Computed values

Q: What does rVV10 give for Co2CrSe4 (cobalt chromium selenide) (P-42m)?
A: The formation energy is -0.25 eV/atom.

Task: estimate the DFT-HSE06 result for YLuTa2O8 (yttrium lutetium tantalum oxide) (C2).
Answer: density 8.654 g/cm³, mean distance to the nearest neighbour 1.955 Å, lattice constant a 6.939 Å, lattice constant b 10.91 Å, lattice constant c 5.035 Å and β of the conventional cell 130.6 °